First-principles data

At the transition-state theory on HSE06-D3(BJ)//r2SCAN+rVV10 level, the etch step (*Si)(*SiH)2SiBr + H2O(g) → (*Si)(*SiH)SiBr(OH) + *SiH2 (H2O breaking the Si-Si chain bond) on H-covered Si(110) with one adatom bound to each topmost Si (periodic slab with a lateral area of 1.25 nm²) (remark: r2SCAN+rVV10 missed its lab check on barriers) shows a log10 of the reaction rate per free site in s⁻¹ from the gas phase at 1 Torr and 25 °C of -37.9, a log10 of the reaction rate per free site in s⁻¹ from the gas phase at 1 Torr and 250 °C of -20.6, a log10 of the reaction rate per free site in s⁻¹ from the gas phase at 1 Torr and 600 °C of -11.2, a decadic logarithm of the barrier-crossing rate constant in s⁻¹ from the adsorbed state at 25 °C of -32.1 and a decadic logarithm of the barrier-crossing rate constant in s⁻¹ from the adsorbed state at 250 °C of -14.0. At the HSE06 level, near-interfacial H_i defect in an a-La2O3/a-SiO2 stack (2.4 Å inside a-SiO2 from interface 1, coordinated by 1 O (q = +1) or 1 Si (q = -1)) (remark: one site in one model; a metastable level; this method missed its lab check; includes rebonding) shows a 1D configuration coordinate offset ΔQ, charge states +1/0 of 4.2 amu^½ Å. At the r²SCAN level, the F-Ag pair (F_O–Ag_Zn) in ZnO (q = 0) (remark: such values missed their lab check) shows an O 1s XPS binding energy shift from the pristine host (initial-state approximation, one atom 4.1 Å away from the defect center) of 0.14 eV. At the binary-encounter-Bethe (BEB) theory on Hartree-Fock orbitals with an ωB97M-V threshold level, gaseous MgCl(OMe) (name: chloro(methoxo)magnesium) (remark: this method missed its lab check) shows a peak value of the total electron ionisation cross-section Q_ion of 10.5 Å². According to PBEsol on HSE06 geometries, the vacancy-Al pair (V_O–Al_La) in hexagonal La2O3 (charge -1, spin 1/2, on the O site with 4 La at a mean 2.39 Å, about Cs symmetry, nucleus: La with 6 O at 2.38 to 2.84 Å, with the most spin, mean of 2 alike) has a Voronoi spin population of the atom of 0.157 electrons. According to r²SCAN, an In atom (bonded to 5 O; 3.66 Å from the defect) at interstitial H (charge -1; as a hydroxyl; nearest metals Ga at 2.3 Å, In at 2.6 Å, In at 2.7 Å, Ga at 2.7 Å and Ga at 2.7 Å) in amorphous In-Ga oxide (In:Ga = 1:1) (remark: such values missed their lab check, which had only other elements; a learned potential made the glass; metals trap two of the electrons, and in HSE06 such forms are almost never as stable as charge +1; includes a lasting rearrangement of the glass; the sign means little, as η is near 1) has a C_Q(¹¹⁵In) of -219 MHz and an EFG asymmetry parameter η of 0.91. At the HSE06 level, Ge migration by the interstitial mechanism in BN (F-43m) (path: the lowest for long-range travel, charge +2) (remark: not checked against measurements) shows a migration energy barrier of 5.01 eV. At the r2SCAN+rVV10 level, the reaction O-Fe(C5H5)* + H2S → O-Fe(SH)* + CpH (co-reactant's ligand exchange; following O-H* + FeCp2 → O-Fe(C5H5)* + CpH; the grafted Fe is bonded to one O and one OH of the surface) on α-cristobalite SiO2(101) with 4.9 single silanols per nm² (1.63 nm² cell) shows a q_B(reacting Fe, TS) of 1.29 e, a q_B(reacting S, TS) of -0.38 e and a q_B(reacting H, TS) of 0.24 e. According to rev-vdW-DF2, NH2(ads) on NiAl(100) with Al termination has a total net Bader charge summed over the adsorbate atoms of -0.89 e, a ΔΦ (after minus before adsorption) at one adsorbate per 1.0 nm² of -0.36 eV and a highest harmonic vibrational frequency of the adsorbate of 3382 cm^-1. At the HSE06 level, V_O–N complex near the a-Al2O3/a-InGaZn4O7 interface (2.2 Å from interface 1 on the amorphous InGaZn4O7 side) (remark: one site in one model; the defect moves or rebonds away from this site; this method missed its lab check) shows an isotropic hyperfine coupling constant A_iso of the 14N nucleus with the most spin density, charge state +4 of 47.8 MHz. According to detailed balance with unit sticking on optB88-vdW//rev-vdW-DF2, chd adsorbed on Si/Ti-terminated Ti5Si3(0001) (chd: 1,3-cyclohexadiene) (remark: the same calculation in rev-vdW-DF2 missed its lab check on binding energies; the program warned about an electronic state) has a log₁₀ of the desorption rate coefficient in s⁻¹ at 200 °C of -6.8, a log₁₀ of the desorption rate coefficient in s⁻¹ at 300 °C of -2.4 and a log₁₀ of the desorption rate coefficient in s⁻¹ at 400 °C of 0.7. According to PBE0-D3(BJ)/SMD//B3LYP-D4, In–Sb bond oxidation in InCl2(H2O)-SbH2 (InSb cluster model) by aqueous Br2 (3 additional explicit water molecules, 1 M etchant, stepwise oxidation) (remark: this method missed its lab check; no saddle was found, so a constrained structure stands in for it; in ωB97M-V/SMD it lies below a neighboring minimum, so is no barrier from that side; includes the metal's uptake of water; the metal may hold too few waters) has a first transition-state Gibbs energy relative to separated reactants for Sb–Br formation and Br–Br dissociation at 25 °C of 14.5 kJ mol⁻¹. At the ωB97M-V//ωB97X-D3(BJ) level, the gas-phase dissociation Co(CO)2(NO)(py)⁻ (in loosely held pieces) → Co(CO)2(NO)⁻ + pyridine (py: pyridine) (remark: not checked against measurements; spin-contaminated) shows a 0 K dissociation energy of 0.35 eV. According to harmonic transition-state theory on optB88-vdW//rev-vdW-DF2, the reaction Al(CH3)3F* → Al(CH3)3* + F* on Al-terminated D023-ZrAl3(110) (remark: the same calculation in rev-vdW-DF2 missed its lab check on barriers) has a log10 k_fwd (s⁻¹) at 200 °C of 1.2, a log10 k_fwd (s⁻¹) at 300 °C of 3.1, a log10 k_fwd (s⁻¹) at 400 °C of 4.5 and a log10(k_rev/s⁻¹) at 300 °C, per site at unit coverages of 2.8. At the ωB97M-V/C-PCM//B3LYP-D4 level, the aqueous cleavage of the Si-O bond of SiF3-OSiH3 (a cluster model of SiO2) by NH2OH (by its O) (3 further explicit waters, etchant at 1 mol/L, associative path) (remark: this method missed its lab check; in ωB97M-V/SMD it lies below a neighboring minimum, so is no barrier from that side) shows a ΔG_TS4 relative to the sum of the isolated reactants (transfer of 2 H, T = 25 °C) of 30.2 kJ mol⁻¹ and a Gibbs free energy of TS5 (H transfer) relative to the separated reactants at 25 °C of 25.7 kJ mol⁻¹. At the rev-vdW-DF2 with spin-orbit coupling level, a bilayer of SnSSe (Se-Sn-S from the bottom) on SnSSe (S-Sn-Se from the bottom) in AbC AbC stacking (stacking listed bottom to top, anions in uppercase) (remark: not checked against measurements) shows a theoretical band-gap energy of 0.62 eV. At the ωB97M-V//ωB97X-D3(BJ) level, the reactant complex of the gas-phase abstraction Rh(MeCp)(chd) + OH → Rh(cyclo[CH2CHCHCHCHCH])(MeCp) + H2O (doublet; chd: 1,3-cyclohexadiene) (remark: not checked against measurements) shows an enthalpy relative to the separated reactants at 298 K of -135.0 kJ mol⁻¹. According to r²SCAN, an O atom (bonded to 3 In and 1 Zn; 3.96 Å from the defect) at interstitial H (charge -1; as H on metal; nearest metals In at 1.9 Å, In at 1.9 Å, In at 2.5 Å, In at 3.1 Å and In at 3.4 Å) in a-InZnO (In:Zn = 2:1) (remark: not checked against measurements; a learned potential made the glass; the structure isn't a minimum in HSE06; usually not the lowest form at this charge; includes a lasting rearrangement of the glass; without the cell's charged background, about 0.2 eV higher per unit of positive charge; with the core hole its sign may differ) has an initial-state O 1s binding energy relative to the average for oxygen in the defect-free film of -0.12 eV and an O 1s binding energy shift without final-state effects, relative to the same atom in the absence of the defect of 0.05 eV. According to HSE06, an O vacancy with 2 N in place of 2 O beside it near the interface of orthorhombic Hf0.5Zr0.5O2(100) on amorphous SiO2 (0.3 Å into the orthorhombic Hf0.5Zr0.5O2 from interface 1) (remark: one site in one model; a metastable level; this method missed its lab check) has an ε(-1/-2) − E_VBM (orthorhombic Hf0.5Zr0.5O2) of 3.70 eV. According to RPBE on r2SCAN+rVV10 geometries, a zero-bias MIM junction of FE HfO2(001) (Pca2_1) with Mo(110) on both sides (8 cation planes thick, bcc Mo strained to fit the film, abrupt single-domain model, polarization counted from cubic fluorite, with 1/2 N added for each outermost cation at its top interface, polarized toward the top interface) (remark: not checked against measurements) has an out-of-plane electric field E_z inside the film (negative if antiparallel to P) of -0.2 MV/cm. At the r2SCAN+rVV10 level, (Mg, W)-codoped t-ZrO2 (P42/nmc) with dopants on 3.12% and 3.12% of cation sites, respectively (cell and ions relaxed to zero stress, single Zr30MgWO64 SQS cell) (remark: this method missed its lab check) shows an energy above the polar orthorhombic phase (Pca2_1) of 15.9 meV per formula unit. At the harmonic transition-state theory on r2SCAN+rVV10//rev-vdW-DF2 level, the reaction Ru(C6H6)(chd)* → Ru(cyclo[CH2CHCHCHCHCH])(C6H6)* + H* on Ru(0001) precovered with 7.5 CO per nm² (1.59 nm² cell, chd: 1,3-cyclohexadiene) (remark: the same calculation in rev-vdW-DF2 missed its lab check on clean surfaces' barriers; any barrier to entering the layer is left out; may be too fast, as any rise to the separated fragments isn't counted) shows a log10 of the reactive sticking probability at 300 °C, assuming no blocking by the layer of 0.0. According to r²SCAN, the 13 O atoms (those within 4 Å of the defect) at interstitial H (charge -1; as H on metal; nearest metals Zn at 1.6 Å, Zn at 1.7 Å, Zn at 2.8 Å, Ga at 3.0 Å and Zn at 3.1 Å) in amorphous Ga-Zn oxide (Ga:Zn = 2:1) (remark: not checked against measurements; a learned potential made the glass; usually not the lowest form at this charge; without the cell's charged background, about 0.2 eV higher per unit of positive charge) has an average initial-state O 1s core-level binding energy shift relative to the same atoms in the defect-free structure of -0.08 eV. At the transition-state theory with Eckart tunneling on PW6B95-D3(BJ)//ωB97X-D3(BJ) level, the gas-phase abstraction Sn(N(CH3)2)4 + CH3 → Sn(CH3NCH2)(N(CH3)2)3 + CH4 shows a log10 k_HPL at 100 °C (k in cm³/molecule/s) of -14.9, a log10 k_HPL at 200 °C (k in cm³/molecule/s) of -14.5, a log10 k_HPL at 300 °C (k in cm³/molecule/s) of -14.1 and a log10 k_HPL at 400 °C (k in cm³/molecule/s) of -13.8.